Calculated properties

Within PET-OMAD-S (machine-learned potential), Ta3In (#123) (+1.6% uniaxial strain parallel to [001]) is found to have a strain energy of 2.001 meV/atom and an applied uniaxial stress (σ > 0 for tension) of 2.112 GPa.

Within LDA, gallium mononitride (ε_biax = +3% in the (11-20) plane) is found to have a strain energy of 24.96 meV/atom and a mean in-plane normal stress in the tension-positive convention of 11.55 GPa.

Within r²SCAN+rVV10, Ga2Al2As3Sb (C2) (-1% biaxial strain in the (001) plane) is found to have a strain energy of 2.031 meV/atom and a mean in-plane normal stress in the tension-positive convention of -1.366 GPa.

Within PET-OMAD-S (machine-learned potential), CoN (F-43m) (-1.5% uniaxial strain along [110]) is found to have a strain energy of 0.565 meV/atom and an applied uniaxial stress (σ > 0 for tension) of -1.573 GPa.

Within PET-OMat-S+D3(BJ) (machine-learned potential), rhombohedral potassium metaniobate (+2.4% (11-20) biaxial strain, out-of-plane dimension fixed) is found to have a strain energy of 11.26 meV/atom and a mean in-plane normal stress in the tension-positive convention of 5.166 GPa.

Within r²SCAN, MgGa2HfO6 (#146) (-1.2% uniaxial strain parallel to [11-20]) is found to have a strain energy of 1.103 meV/atom and an applied uniaxial stress (σ > 0 for tension) of -2.782 GPa.

zircon-type LuVO4 (I41/amd) (-1.2% uniaxial strain along [001]) was studied in PBEsol, where its strain energy equals 1.559 meV/atom and its applied uniaxial stress (σ > 0 for tension) equals -3.340 GPa.

Within PBEsol, MgIn2SeS3 (#1) (+2.4% uniaxial strain parallel to [100]) is found to have a strain energy of 0.957 meV/atom and an applied uniaxial stress (σ > 0 for tension) of 0.517 GPa.

bcc vanadium metal (+1.5% strain along the [111] axis, no transverse cell relaxation) was studied in MEAM (force field), where its strain energy equals 2.077 meV/atom and its applied uniaxial stress (σ > 0 for tension) equals 3.145 GPa.

InGaS3 (#36) (-3% uniaxial strain parallel to [100]) was studied in r²SCAN+D3(BJ)-ATM, where its strain energy equals 6.926 meV/atom and its applied uniaxial stress (σ > 0 for tension) equals -3.364 GPa.

delafossite silver indium oxide (+1.6% (11-20) biaxial strain, out-of-plane dimension fixed) was studied in PBEsol+D3(BJ), where its strain energy equals 7.773 meV/atom and its mean in-plane normal stress in the tension-positive convention equals 5.053 GPa.

Within Stillinger-Weber (force field), Hg4ZnSe2Te3 (R3m) (-3% biaxial strain in the (11-20) plane) is found to have a strain energy of 12.69 meV/atom and a mean in-plane normal stress in the tension-positive convention of -2.260 GPa.

bismuth selenide bromide (#11) (+3.38% [010]/[100] shear strain) was studied in PBEsol+D3(BJ), where its strain energy equals 1.108 meV/atom and its shearing stress (τ) equals 0.359 GPa.

antiperovskite Sr3SnO (ε_biax = +2.4% in the (001) plane) was studied in r²SCAN+SOC, where its strain energy equals 9.799 meV/atom and its mean in-plane normal stress in the tension-positive convention equals 2.304 GPa.

Within PBEsol, MgCd4Te5 (#160) (+2.25% uniaxial strain parallel to [1-100]) is found to have a strain energy of 2.086 meV/atom and an applied uniaxial stress (σ > 0 for tension) of 0.891 GPa.

Within MACE-MPA-0 (machine-learned potential), TiMn2Ga (Fm-3m) (-2.4% biaxial strain in the (001) plane) is found to have a strain energy of 8.429 meV/atom and a mean in-plane normal stress in the tension-positive convention of -4.043 GPa.